Calculated properties

PdY3Ge3 (C2/m, monoclinic)
functional: r²SCAN
surface energy γ of the lowest-energy face in its most stable termination: 1.00 J/m²

CdLa3 (Pm-3m, cubic)
functional: r²SCAN
surface energy γ of the lowest-energy face in its most stable termination: 0.76 J/m²
work function of the most stable termination of the lowest-energy surface: 3.06 eV